Computed values

* a Ga vacancy near the interface of HfO2 on GaAs(110), 1.1 Å into the GaAs from interface 2, the lower (110) face of GaAs against HfO2, at a site bonded to 3 As + 1 O: HSE06 (remark: one site in one model; a metastable level; includes a wider rearrangement of the stack; not converged with the cell's size; this method missed its lab check) -2/-3 trap level above the GaAs valence band edge 0.33 eV, thermodynamic transition level (-2/-3), energy below the conduction band edge of GaAs 0.92 eV, defect level (-2/-3) above E$_{V}$ of a-HfO$_{2}$ 3.44 eV, energy from the -2/-3 transition level up to the amorphous HfO$_{2}$ CBM 2.11 eV